Calculated properties

With PBE+U, we obtain for MgEuGa in Pnma a net magnetization of 2.5 Bohr magnetons per atom.
With r2SCAN, we obtain for the Fe-Co-Ni compound Fe2CoNi in I4/mmm a net magnetization of 1.9 Bohr magnetons per atom.
Calculations on Sr2LuCr3O8 (strontium lutetium chromium oxide) in P4/mmm with r2SCAN yield a net magnetization of 0.0 Bohr magnetons per atom.
With PBEsol, we obtain for Ag2CoSn in Pm a net magnetization of 0.3 Bohr magnetons per atom.
Calculations on the Ni-Pd-Sn compound Ni2PdSn in Fm-3m (in the Ni2CuSn lattice) with rSCAN yield a net magnetization of 0.0 Bohr magnetons per atom.
With WC, we obtain for FeCo3S8 (iron cobalt sulfide) in R-3 a net magnetization of 0.2 Bohr magnetons per atom.
Calculations on Sr3CoSb2O9 in Immm with PBE+U yield a net magnetization of 0.0 Bohr magnetons per atom.
Calculations on VPtSe4 (vanadium platinum selenide) in P2/m with revTPSS yield a net magnetization of 0.2 Bohr magnetons per atom.
With PBEsol, we obtain for CuVBr2F in P2/m (external pressure of 5 GPa) a net magnetization of 0.6 Bohr magnetons per atom.
Calculations on Cr2F5 (chromium fluoride) in C2/c (-2.25% axial strain in the [010] direction) with HSEsol yield a net magnetization of 1.0 Bohr magnetons per atom.
Calculations on YV2F11 (yttrium vanadium fluoride) in I4/mcm with PBE+U yield a net magnetization of 0.1 Bohr magnetons per atom.
With r2SCAN+rVV10, we obtain for a sheet of FeCl2 (iron chloride) a net magnetization of 1.3 Bohr magnetons per atom.
Calculations on the Co-Pd compound Co2Pd in P-3m1 (-3% equibiaxial strain in (0001), other strain components zero) with PBE yield a net magnetization of 1.2 Bohr magnetons per atom.
Calculations on NbFeCoSi (niobium iron cobalt silicide) in F-43m with rSCAN yield a net magnetization of 0.5 Bohr magnetons per atom.
With PBE+U, we obtain for Ti2MnP2O10 in Fdd2 a net magnetization of 0.3 Bohr magnetons per atom.
With PBEsol, we obtain for NiCO3 in R-3c (spins ferromagnetic) a net magnetization of 0.4 Bohr magnetons per atom.
Calculations on a sheet of CuF2 (copper fluoride) (+1.2% in-plane biaxial strain) with rSCAN yield a net magnetization of 0.3 Bohr magnetons per atom.
With PBEsol, we obtain for HfTiV2O8 in Cmm2 (-2% biaxial strain in the (010) plane) a net magnetization of 0.2 Bohr magnetons per atom.
With PBE, we obtain for C14 Mn2Nb a net magnetization of 0.2 Bohr magnetons per atom.
Calculations on KCuNiO2 in Cmcm with r2SCAN yield a net magnetization of 0.4 Bohr magnetons per atom.
Calculations on a sheet of NiBr2 (-1% uniaxial strain in its plane, at right angles to a shortest lattice vector) with PBEsol yield a net magnetization of 0.7 Bohr magnetons per atom.
With PBE+U, we obtain for FeVOF5 in P31 a net magnetization of 0.2 Bohr magnetons per atom.
With PBE, we obtain for the Fe-Co-Pt compound Fe4Co3Pt in P4/mmm (in the Fe4Co3Ni lattice) a net magnetization of 2.1 Bohr magnetons per atom.
With PW91, we obtain for the Ir-Co compound Ir3Co in Cmmm (+2.25% equibiaxial strain in (001), other strain components zero) a net magnetization of 0.0 Bohr magnetons per atom.
With LDA, we obtain for Co2CrSi in Fm-3m a net magnetization of 1.0 Bohr magnetons per atom.
With PBE, we obtain for the Sr-Mn-Pb compound SrMnPb2 in I4/mmm (remark: not the ground state) a net magnetization of 0.9 Bohr magnetons per atom.
With revPBE, we obtain for a sheet of CrCoS2Br2 (+1% in-plane biaxial strain) a net magnetization of 0.5 Bohr magnetons per atom.
With PBEsol, we obtain for CuMnCl4 (copper manganese chloride) in Cmmm a net magnetization of 0.7 Bohr magnetons per atom.
Calculations on NiZnMn4O8 (nickel zinc manganese oxide) in C2/m with r2SCAN yield a net magnetization of 0.1 Bohr magnetons per atom.
Calculations on the Mn-Fe-Pd compound Mn2Fe3Pd7 in Fmmm with r2SCAN (remark: not the ground state) yield a net magnetization of 1.7 Bohr magnetons per atom.
With r2SCAN, we obtain for the Ir-Co-Al compound Ir4CoAl3 in P3m1 a net magnetization of 0.1 Bohr magnetons per atom.
Calculations on CrO2 in Pbcn with PW91 yield a net magnetization of 0.7 Bohr magnetons per atom. In the lab, CrO2 (rutile, P42/mnm) shows a saturation moment per atom of 0.67 μB (0 K).